Calculated properties

According to DFT (PBE), SrAl2TiO6 (P4/mmm) has an atomic volume of 10.1 Å3/atom.